DFT results

1. TaHfScO6 [P42nm, tetragonal]: r2SCAN (remark: doubtful) effective mass of electrons 1.56 m0
2. Hf3Zr2S5Se5 [Cm], sheet, 2 layers: r2SCAN+D3(BJ) (remark: doubtful) effective mass of electrons 0.43 m0
3. Mo2WS4Te2 [Cm, monoclinic], freestanding sheet, 1 layer: r2SCAN+D3(BJ) effective mass of electrons 0.48 m0
4. SnIn2MgO6 [R3, rhombohedral]: OFR2 effective mass of electrons 0.22 m0
5. Cr2MnZnF8 [C2/m]: r2SCAN (remark: not the ground state) effective mass of electrons 0.69 m0
6. In2Se5 [C2/m, monoclinic]: LDA effective mass of electrons 0.18 m0
7. ZrSSe [P2/m]: vdW-DF effective mass of electrons 0.48 m0
8. Sr6As3P [Cm, monoclinic]: PBEsol effective mass of electrons 0.43 m0